Computed values

Compound & Symmetry & Method & Result \\
\hline
V$_{2}$AlO$_{4}$ & Imma, orthorhombic & r2SCAN+U & energy of the lowest non-altermagnetic order relative to the lowest altermagnetic order -14.3 meV per magnetic atom \\
CoMnW$_{2}$B$_{2}$ & Pmn2$_{1}$, orthorhombic & r2SCAN meta-GGA & energy of the lowest non-altermagnetic order relative to the lowest altermagnetic order -31.5 meV per magnetic atom \\
Li$_{2}$Ni$_{2}$S$_{3}$O$_{12}$ & Pbcn, orthorhombic & r2SCAN+U & energy of the lowest non-altermagnetic order relative to the lowest altermagnetic order 0.4 meV per magnetic atom; average altermagnetic spin splitting 0.006 eV; maximum altermagnetic splitting ΔE$_{max}$ 0.05 eV \\
cupric oxide (CuO) & C2/c, monoclinic & r2SCAN+U+rVV10 & energy of the lowest non-altermagnetic order relative to the lowest altermagnetic order 2.5 meV per magnetic atom; average altermagnetic spin splitting 0.076 eV; maximum altermagnetic splitting ΔE$_{max}$ 0.41 eV \\
Ga$_{8}$Fe$_{4}$Sc & I4/mmm, tetragonal & r2SCAN meta-GGA & energy of the lowest non-altermagnetic order relative to the lowest altermagnetic order -40.8 meV per magnetic atom \\
TiRuO4 & P-421m & r2SCAN+U & energy of the lowest non-altermagnetic order relative to the lowest altermagnetic order -1.2 meV per magnetic atom \\
CuCa$_{2}$TeO$_{6}$ & P2$_{1}$/c, monoclinic & r2SCAN meta-GGA & energy of the lowest non-altermagnetic order relative to the lowest altermagnetic order -1.5 meV per magnetic atom \\
MoCu$_{2}$O$_{5}$ & C2/m, monoclinic & r2SCAN+U & energy of the lowest non-altermagnetic order relative to the lowest altermagnetic order -4.3 meV per magnetic atom \\
molybdenum pentoxide (Mo$_{2}$O$_{5}$) & P$\bar{1}$, triclinic & r2SCAN+U & energy of the lowest non-altermagnetic order relative to the lowest altermagnetic order -196.9 meV per magnetic atom \\
Cr$_{4}$Li$_{3}$O$_{8}$ & P1, triclinic & r2SCAN+U & energy of the lowest non-altermagnetic order relative to the lowest altermagnetic order -3.5 meV per magnetic atom \\
RuBiSiO$_{5}$ & C2/c, monoclinic & r2SCAN meta-GGA & energy of the lowest non-altermagnetic order relative to the lowest altermagnetic order -0.8 meV per magnetic atom \\
KCuVOF5 & Cc & r2SCAN+U & energy of the lowest non-altermagnetic order relative to the lowest altermagnetic order -0.5 meV per magnetic atom \\
TcTiO$_{4}$ & P2$_{1}$/c, monoclinic & r2SCAN+U & energy of the lowest non-altermagnetic order relative to the lowest altermagnetic order -9.9 meV per magnetic atom \\
iron(II) oxide (FeO) & P2$_{1}$/c, monoclinic & r2SCAN+U & energy of the lowest non-altermagnetic order relative to the lowest altermagnetic order -24.0 meV per magnetic atom \\
ZnFe$_{3}$P$_{4}$O$_{14}$ & P2$_{1}$/c, monoclinic & r2SCAN+U & energy of the lowest non-altermagnetic order relative to the lowest altermagnetic order -0.3 meV per magnetic atom \\
Cu3O2 & I41/amd & r2SCAN+U & energy of the lowest non-altermagnetic order relative to the lowest altermagnetic order -2.8 meV per magnetic atom \\
Mo$_{2}$NaO$_{4}$ & C2/c, monoclinic & r2SCAN+U & energy of the lowest non-altermagnetic order relative to the lowest altermagnetic order 0.0 meV per magnetic atom \\
orthorhombic DyFe₄Si₂ & Pnnm & r2SCAN meta-GGA & energy of the lowest non-altermagnetic order relative to the lowest altermagnetic order -23.1 meV per magnetic atom \\
In$_{2}$FeMnO$_{6}$ & Pc, monoclinic & r2SCAN meta-GGA & energy of the lowest non-altermagnetic order relative to the lowest altermagnetic order -4.8 meV per magnetic atom \\
NiCo$_{3}$Y$_{4}$ & Cc, monoclinic & r2SCAN meta-GGA & energy of the lowest non-altermagnetic order relative to the lowest altermagnetic order 0.0 meV per magnetic atom \\
CoLaGe & I4$_{1}$md, tetragonal & r2SCAN meta-GGA & energy of the lowest non-altermagnetic order relative to the lowest altermagnetic order 0.0 meV per magnetic atom \\
Al$_{2}$Co$_{2}$Mn$_{2}$SrGe$_{2}$ & I4mm, tetragonal & r2SCAN meta-GGA & energy of the lowest non-altermagnetic order relative to the lowest altermagnetic order -3.8 meV per magnetic atom \\
FeAlB & I41/amd & r2SCAN meta-GGA & energy of the lowest non-altermagnetic order relative to the lowest altermagnetic order -62.9 meV per magnetic atom \\